A Zn atom (with a share of the trapped electrons; neighbours O at 1.97, 1.99 and 2.00 Å; nearest metal Zn at 2.61 Å; 2.11 Å from the defect) at an O vacancy (charge 0; the missing O was bonded to 4 Zn; nearest metals Zn at 1.4 Å, Zn at 1.7 Å, Zn at 2.1 Å, Zn at 2.5 Å and Zn at 3.6 Å) in amorphous ternary oxide containing indium and zinc in a mole ratio of 1 to 5 was studied in DFT-r2SCAN (remark: such values missed their lab check; a learned potential made the glass), where its quadrupole coupling C_Q of ⁶⁷Zn equals 9.3 MHz and its field-gradient asymmetry η equals 0.65.
Mo((CH3)3CN)(N(CH3)2)* → Mo(N(CH3)2)* + (CH3)3CN* on the Mo(110) surface was studied in harmonic transition-state theory on optB88-vdW//rev-vdW-DF2 (remark: the same calculation in rev-vdW-DF2 missed its lab check on barriers; no saddle was found on the path), where its log10 of the forward rate constant in s⁻¹ (200 °C) equals 12.1, its log10 of the forward rate constant in s⁻¹ (300 °C) equals 12.4, its log10 of the forward rate constant in s⁻¹ (400 °C) equals 12.7 and its log10 of the backward rate constant in s⁻¹ (300 °C, per site at unit coverages) equals 10.9.
the protonolysis reaction AlCl3 + HN(CH3)2 → Al(N(CH3)2)Cl2 + HCl in the gas phase was studied in PBE0-D3(BJ)//ωB97X-D3(BJ), where its reaction enthalpy at 298 K equals 51.9 kJ/mol.
F occupying the oxygen site in amorphous 1:1:2 In-Ga-Zn oxide (charge -1, as a fluoride ion, with two electrons trapped near it, with F bonded to Ga at 1.99 Å, Zn at 2.01 Å, In at 2.37 Å) was studied in DFT-r2SCAN (remark: a learned potential made the glass; in a larger cell the conduction band may take its electrons), where its highest harmonic wavenumber of the defect's atoms, with the host held equals 371 cm-1 and its Bader charge of that F equals -0.80 e.
Within transition-state theory on r2SCAN+rVV10 (no better than guessing on published processes), the initial uptake of tetrakis(dimethylamido)hafnium after the inhibitor aniline (100 Pa; a full layer wherever it stays) on bare W(110) versus amorphous InGaZnO4 with 6.9 OH per nm² (precursor at 10 Pa) (remark: this method missed its lab check on sticking probabilities; first steps on ideal surfaces, not a film's selectivity; one patch of a glass that a learned potential made; the slab has a lower form; this approach missed its lab check on selectivity; uptake on InGaZnO4 is rough; uptake on W(110) is rough) is found to have a log10 of the uptake rate on W(110) over that on InGaZnO4 (150 °C) of 33.5 and a log10 of the uptake rate on W(110) over that on InGaZnO4 (250 °C) of 26.8.
Within RPBE-D3//r2SCAN+rVV10, InMe3 adsorbed on 4H-SiC(0001), with one OH on each top Si atom (undissociated, 1.02 molecules/nm²) (remark: not checked against measurements; an idealized termination) is found to have an adsorption energy (negative if bound) of -0.53 eV.
Within DFT-PBEsol, Tl5La3 (Cmcm) (after r2SCAN structural relaxation, unit cell with b < a < c) is found to have a mean Fermi velocity of 3.16 ×10⁵ m/s.
Within RPBE//r2SCAN+rVV10, the etch step CF4(g) → CF3 (on 1 Ru) + F (on 3 Ru) (CF4 breaking its C-F bond) on bare Ru(0001) (1.01 nm² cell) (remark: not checked against measurements) is found to have an activation barrier (from the adsorbed state) of 1.69 eV, a transition-state energy (relative to the separated reactants) of 1.88 eV, a reverse barrier of 1.71 eV and an overall barrier (largest rise from any state to a later one) of 1.88 eV.